Computed values

According to r2SCAN+D3(BJ), SrAg2GaAl (space group Imm2) has a DOS within ~0.2 eV of EF of 0.368 states/eV per atom. According to r2SCAN meta-GGA, MoPt2Au (space group P4/mmm) has a DOS within ~0.2 eV of EF of 0.623 states/eV per atom and a mean magnitude of the group velocity on the Fermi surface of 5.006 10⁵ m/s. At the WC level, Zr3Pt (space group Pm-3n) (remark: doubtful: the average over energy may be far from the value at the Fermi level itself, and can even change the other way) shows a DOS within ~0.2 eV of EF of 1.163 states/eV per atom. At the HSE06 hybrid DFT level, TaSi2C3 (space group P3m1) (+2% uniaxial strain parallel to [0001]) shows a DOS within ~0.2 eV of EF of 0.278 states/eV per atom, an energy relative to the unstrained structure of 6.053 meV atom⁻¹ and a longitudinal stress in uniaxial tension (+) or compression (−) of 8.220 GPa.